Computed values

Compound, Symmetry, System, Theory, Result
Zn₆S₂SeTe₃, "P3m1, no. 156", -, r2SCAN meta-GGA, E_form -0.7 eV/atom
YLu₃Ag₂O₄, "Amm2, no. 38", -, DFT (PBEsol), mean density of states in a window of roughly ±0.4 eV centred on EF 0.188 states/eV per atom; Hill shear modulus 38.91 GPa; polycrystalline Young's modulus (Hill) 102.0 GPa; highest zone-center phonon frequency of the computed cell 610.1 cm^-1; enthalpy of mixing ΔH_mix from the I4/mmm end members Y₂AgO₂ and Lu₂AgO₂ 1.787 meV/atom; ν (Hill average) 0.311
B19 MoPt, -, shear strain of +2.4% between the [010] and [001] directions, HSE06 hybrid DFT, lowest optical phonon frequency at Γ (imaginary shown as negative) 98.11 cm^-1
Rb₂Zn₂OSe₂, "C2/m, no. 12", -1% uniaxial strain parallel to [100], DFT (PBEsol), ΔE vs. the undeformed cell 0.619 meV/atom; applied uniaxial stress (σ > 0 for tension) -0.849 GPa